Simulation summary

U2PS (R-3m) by r2SCAN -> plasma energy 4.16 eV, r.m.s. Fermi speed 4.89 ×10⁵ m/s, product of resistivity and mean free path 15.3 ×10⁻¹⁶ Ω m², min. plasma freq. 3.99 eV, maximum Drude plasma frequency 4.50 eV, ρ<sub>0λ</sub> along the best axis 13.6 ×10⁻¹⁶ Ω m²
monoclinic V<sub>9</sub>Cr<sub>3</sub>B<sub>8</sub> (P2/m) by r2SCAN -> plasma energy 2.85 eV, r.m.s. Fermi speed 2.92 ×10⁵ m/s, product of resistivity and mean free path 19.6 ×10⁻¹⁶ Ω m², min. plasma freq. 2.51 eV, maximum Drude plasma frequency 3.27 eV, ρ<sub>0λ</sub> along the best axis 14.3 ×10⁻¹⁶ Ω m²
Mo3PtGaN (P213) by r2SCAN -> plasma energy 1.17 eV, r.m.s. Fermi speed 1.21 ×10⁵ m/s, product of resistivity and mean free path 47.3 ×10⁻¹⁶ Ω m²
trigonal Pd<sub>2</sub>InSe<sub>3</sub> (P-3m1) by r2SCAN -> plasma energy 3.02 eV, r.m.s. Fermi speed 4.24 ×10⁵ m/s, product of resistivity and mean free path 25.5 ×10⁻¹⁶ Ω m², min. plasma freq. 2.59 eV, maximum Drude plasma frequency 3.22 eV, ρ<sub>0λ</sub> along the best axis 23.1 ×10⁻¹⁶ Ω m²
triclinic Pd<sub>13</sub>Ga<sub>2</sub> (P-1) by r2SCAN -> plasma energy 3.56 eV, r.m.s. Fermi speed 2.45 ×10⁵ m/s, product of resistivity and mean free path 11.8 ×10⁻¹⁶ Ω m², min. plasma freq. 3.08 eV, maximum Drude plasma frequency 4.01 eV, ρ<sub>0λ</sub> along the best axis 9.98 ×10⁻¹⁶ Ω m²
orthorhombic HfNi<sub>6</sub>Al<sub>6</sub> (Immm) by r2SCAN -> plasma energy 3.38 eV, r.m.s. Fermi speed 3.41 ×10⁵ m/s, product of resistivity and mean free path 17.3 ×10⁻¹⁶ Ω m², min. plasma freq. 2.48 eV, maximum Drude plasma frequency 4.69 eV, ρ<sub>0λ</sub> along the best axis 10.4 ×10⁻¹⁶ Ω m²
orthorhombic Mn<sub>2</sub>FeCoP<sub>2</sub> (Pmc2<sub>1</sub>) by r2SCAN -> plasma energy 1.84 eV, r.m.s. Fermi speed 1.85 ×10⁵ m/s, product of resistivity and mean free path 29.1 ×10⁻¹⁶ Ω m², min. plasma freq. 0.86 eV, maximum Drude plasma frequency 2.26 eV, ρ<sub>0λ</sub> along the best axis 20.2 ×10⁻¹⁶ Ω m²
BaPt2Si2 (C2/m) by r2SCAN -> plasma energy 3.29 eV, r.m.s. Fermi speed 5.81 ×10⁵ m/s, product of resistivity and mean free path 27.2 ×10⁻¹⁶ Ω m², min. plasma freq. 3.11 eV, maximum Drude plasma frequency 3.56 eV, ρ<sub>0λ</sub> along the best axis 25.7 ×10⁻¹⁶ Ω m²